Calculated properties

DFT (r2SCAN) predicts that a neutral Al-on-As antisite (site 1 of 2) in In2Al2NAs3 (Amm2) (32-atom cell) has a mean radial shift ⟨Δr⟩ of the defect's first neighbours (negative if inward) of -0.129 angstrom and a maximum host-atom displacement of 0.823 angstrom.

DFT (r2SCAN) predicts that the (0001) surface plane of Pt3In (P6_3/mmc) (4.6-Å-thick slab) has a DOS within ~0.2 eV of E_F of 0.997 states/eV per atom.